First-principles data

Task: estimate the r2SCAN+rVV10 result for Sr3ZnAl in No. 63.
Answer: ρλ along the worst axis 35.5 ×10⁻¹⁶ Ω m²

Q: What does r2SCAN meta-GGA give for VIrSi in No. 187?
A: The logarithmic volume derivative of the magnetic moment is 3.59 and the K is 206 GPa.

Task: estimate the r2SCAN+SOC result for C8H8O4F2 in No. 2.
Answer: VB spin splitting 0.00 meV, coefficient α of the SOC-induced valence-band spin splitting 0.00 eV Å, spin-orbit-induced spin splitting in the conduction band 0.00 meV and spin-splitting parameter α of the conduction band 0.00 eV Å

Task: estimate the r2SCAN meta-GGA result for La3Ga4Al2 in No. 12.
Answer: reflectance trough wavelength 580 nm and reflectivity at the dip 44 %

Q: What does r2SCAN meta-GGA give for Pd14CuTe in No. 38?
A: The D(E_F) with spin-orbit interaction is 1.19 per eV per atom.

Q: What does r2SCAN meta-GGA give for LaAgIn in No. 189?
A: The formation enthalpy is -0.52 eV/atom.

Q: What does r2SCAN meta-GGA give for Co8IrS8 in No. 225?
A: The absorption cross section per particle volume (C_abs/V) for a small sphere immersed in water, 400 to 700 nm is 15 μm²/μm³ and the absorption cross section per particle volume (C_abs/V) for a small sphere immersed in water, 700 to 1350 nm is 4.6 μm²/μm³.

Task: estimate the r2SCAN+U result for Sr2PbNiO5 in No. 36.
Answer: m_e* 0.42 m_e

Q: What does r2SCAN+SOC give for Li2SrPbBr6 in No. 146?
A: The VB spin splitting is 100 meV, the spin-orbit-induced spin splitting in the conduction band is 52 meV and the spin-splitting parameter α of the conduction band is 0.36 eV Å.

Task: estimate the r2SCAN meta-GGA result for Ti2MoGa3 in No. 65.
Answer: density of states at the Fermi level 0.32 per eV per atom

Q: What does r2SCAN meta-GGA give for Ca4ZnGa2 in No. 166?
A: The main component V_zz of the EFG tensor at Zn is 0.16 ×10²¹ V/m², the (V_xx − V_yy)/V_zz at the Zn site is 0.00, the modulus of the zinc nuclear quadrupole coupling e²Qq/h is 0.486 MHz, the highest Zn NQR frequency is 0.146 MHz, the main component V_zz of the EFG tensor at Ga is -0.91 ×10²¹ V/m² and the (V_xx − V_yy)/V_zz at the Ga site is 0.00.

Q: What does r2SCAN+rVV10 give for Ni2TiS3 in P21/m?
A: The magnetic moment is 0.00 μB/atom.

Task: estimate the r2SCAN meta-GGA result for CuCrZrS4 in No. 3.
Answer: hole band mass in a direction inclined at 11° to [100] 0.65 m_e, hole effective mass m_h* at 11° from the (001) normal 2.2 m_e and effective mass of holes in the b direction 2.4 m_e

Task: estimate the r2SCAN+rVV10 result for Hg2SnGeAs4 in No. 82.
Answer: incompressibility 61 GPa

Task: estimate the r2SCAN meta-GGA result for NiZn in C2/m.
Answer: reflectance at 450 nm 45 %, reflectance at 550 nm 49 %, reflectance at 633 nm 55 % and reflectance at 650 nm 56 %

Q: What does r2SCAN meta-GGA give for Zr3AuAl3 in Cmcm?
A: The Zr 4d PDOS at E_F (states/eV/Zr atom) is 0.95, the Au 5d PDOS at E_F (states/eV/Au atom) is 0.11 and the Al 3p PDOS at E_F (states/eV/Al atom) is 0.20.

Task: estimate the r2SCAN meta-GGA result for BaZn12 in No. 139.
Answer: L* (CIELAB colour) 90, a* value -1, CIE 1976 b* coordinate -1 and C*_ab 1

Task: estimate the r2SCAN+rVV10 result for Cs3HTe in No. 221.
Answer: average Bader volume of Cs 38.9 Å³, average Bader volume of H 13.7 Å³ and average Bader volume of Te 66.2 Å³

Q: What does r2SCAN+rVV10 give for K2AuCl4 in No. 123?
A: The closest Au–Cl contact distance is 2.43 angstrom and the closest K–Cl contact distance is 3.21 angstrom.

Q: What does r2SCAN meta-GGA give for Er3Ni6Si2 in No. 229?
A: The reflectance at 450 nm is 50 %, the reflectance at 550 nm is 67 %, the reflectance at 633 nm is 69 % and the reflectance at 650 nm is 70 %.

Task: estimate the r2SCAN+rVV10 result for La5AuTe4 in No. 87.
Answer: G-modulus 28.1 GPa, Young's modulus E 72.8 GPa, ν 0.30, crystal density 7.04 g cm⁻³, K 59.8 GPa and universal anisotropic index 2.2

Task: estimate the r2SCAN meta-GGA result for Y6FeSi2S14 in No. 143.
Answer: largest on-site spin moment (sphere-integrated) 3.41 Bohr magnetons

Q: What does r2SCAN meta-GGA give for BaIn4Ga in No. 63?
A: The Ga 4s electron count per atom (filled states) is 1.2, the Ga 4s-band center vs. E_F (occupied states) is -6.26 eV, the Ga 4p electron count per atom (filled states) is 2.3 and the Ga 4p-band center vs. E_F (occupied states) is -3.43 eV.

Task: estimate the r2SCAN meta-GGA result for Zr5Au4In in No. 123.
Answer: D(E_F) with spin-orbit interaction 0.86 per eV per atom

Q: What does r2SCAN meta-GGA give for Sc3Ir4P4 in No. 71?
A: The average Bader charge of Sc is 1.61 e, the average Bader charge of Ir is -0.65 e and the average Bader charge of P is -0.56 e.

Task: estimate the r2SCAN+rVV10 result for KAc5S8 in No. 82.
Answer: atomic volume 26.4 A^3/atom

Task: estimate the HSE06 hybrid DFT result for MgPuF5 in No. 15.
Answer: computed bandgap 3.88 eV

Task: estimate the r2SCAN+rVV10 result for C14H10O2N4 in No. 2.
Answer: main component V_zz of the EFG tensor at O 17.4 ×10²¹ V/m², (V_xx − V_yy)/V_zz at the O site 0.63, modulus of the oxygen nuclear quadrupole coupling e²Qq/h 10.8 MHz and highest O NQR frequency 3.03 MHz

Q: What does r2SCAN meta-GGA give for Na5IO4Cl2 in No. 38?
A: The formation enthalpy is -1.51 eV/atom.

Task: estimate the r2SCAN+U result for K2Na2W3MoO12 in No. 38.
Answer: W 5d PDOS at E_F (states/eV/W atom) 0.17, Mo 4d PDOS at E_F (states/eV/Mo atom) 0.34 and O 2p PDOS at E_F (states/eV/O atom) 0.025

Task: estimate the r2SCAN meta-GGA result for LaSc3Se6 in No. 11.
Answer: La 5d electron count per atom (filled states) 1.8, La 4f electron count per atom (filled states) 0.2, VBM-referenced center of mass of the occupied La 4f partial DOS -1.87 eV, Sc 3d electron count per atom (filled states) 1.6, Se 4p electron count per atom (filled states) 4.7 and VBM-referenced center of mass of the occupied Se 4p partial DOS -2.62 eV

Q: What does r2SCAN+rVV10 give for MgSn3Br8 in No. 21?
A: The closest Mg–Br contact distance is 2.69 angstrom and the closest Sn–Br contact distance is 2.92 angstrom.